Simulation summary

crystal, symmetry, case, theory, remark, result
BaCo2Si2, -, "film, in (101) orientation,, thickness ≈ 11 Å, indices referred to the ordered cell, Pb substituted for the outermost Si", PBEsol+DMFT, -, largest long-lived d-shell local moment in the paramagnetic state 0.406 Bohr magnetons; max. d-shell μ_inst 1.434 Bohr magnetons; quasiparticle mass renormalisation 1.444
O1-nickel(IV) oxide, P-3m1, -, PBEsol+DMFT, -, largest long-lived d-shell local moment in the paramagnetic state 0.012 Bohr magnetons; max. d-shell μ_inst 1.196 Bohr magnetons
YSi3, I4/mmm, "Ru substitutional on Y (17-fold site), substituted fraction x = 1/8", PBEsol+DMFT, -, largest long-lived d-shell local moment in the paramagnetic state 0.104 Bohr magnetons; max. d-shell μ_inst 1.454 Bohr magnetons
LaRuFeP2(100) slab, I-4m2, 5.9 Å thick, PBEsol+DMFT, -, largest long-lived d-shell local moment in the paramagnetic state 0.594 Bohr magnetons; max. d-shell μ_inst 1.805 Bohr magnetons; quasiparticle mass renormalisation 1.388
IrRhCo2(100) slab, I-4m2, 5.4 Å thick, PBEsol+DMFT, -, largest long-lived d-shell local moment in the paramagnetic state 1.351 Bohr magnetons; max. d-shell μ_inst 1.834 Bohr magnetons; quasiparticle mass renormalisation 2.633
K2RuBr6(110) slab, C2/m, 11.7 Å thick, PBEsol+DMFT, -, largest long-lived d-shell local moment in the paramagnetic state 1.763 Bohr magnetons; max. d-shell μ_inst 2.151 Bohr magnetons
ZrFeCo4, F-43m, "neutral Fe-on-Co antisite defect, supercell size: 24 atoms", PBEsol+DMFT, -, largest long-lived d-shell local moment in the paramagnetic state 2.627 Bohr magnetons; max. d-shell μ_inst 2.811 Bohr magnetons
ScNi2P2, P-3m1, -, PBEsol+DMFT, -, largest long-lived d-shell local moment in the paramagnetic state 0.086 Bohr magnetons; max. d-shell μ_inst 1.020 Bohr magnetons
CrRhNi2, P4/mmm, "Fe substitutional on Cr, substituted fraction x = 1/8", PBEsol+DMFT, -, largest long-lived d-shell local moment in the paramagnetic state 2.630 Bohr magnetons; max. d-shell μ_inst 2.833 Bohr magnetons
NiTeO4, Imma, -, PBEsol+DMFT, not the ground state, largest long-lived d-shell local moment in the paramagnetic state 1.868 Bohr magnetons; max. d-shell μ_inst 1.908 Bohr magnetons
Cs2PdAuO4(010) slab, Amm2, 7.8 Å thick, PBEsol+DMFT, -, largest long-lived d-shell local moment in the paramagnetic state 0.947 Bohr magnetons; max. d-shell μ_inst 1.272 Bohr magnetons
WCr2PtN, P4/mmm, -, PBEsol+DMFT, -, largest long-lived d-shell local moment in the paramagnetic state 1.405 Bohr magnetons; max. d-shell μ_inst 2.453 Bohr magnetons
Co2PtCu4Al3, P3m1, "neutral Pt-on-Al antisite defect (11-fold site), supercell size: 30 atoms", PBEsol+DMFT, -, largest long-lived d-shell local moment in the paramagnetic state 1.034 Bohr magnetons; max. d-shell μ_inst 1.635 Bohr magnetons
NbIrCo4, F-43m, "neutral Co vacancy, supercell size: 24 atoms", PBEsol+DMFT, -, largest long-lived d-shell local moment in the paramagnetic state 0.744 Bohr magnetons; max. d-shell μ_inst 1.742 Bohr magnetons
Pd2Al, -, "film, in (001) orientation,, ≈15-Å-thick layer", PBEsol+DMFT, -, largest long-lived d-shell local moment in the paramagnetic state 0.019 Bohr magnetons; max. d-shell μ_inst 0.632 Bohr magnetons; quasiparticle mass renormalisation 1.005
Cr4AgZnSe8, I-4m2, "I substitutional on Se (next to 1 Ag and 3 Cr), substituted fraction x = 1/16", PBEsol+DMFT, -, largest long-lived d-shell local moment in the paramagnetic state 3.320 Bohr magnetons; max. d-shell μ_inst 3.529 Bohr magnetons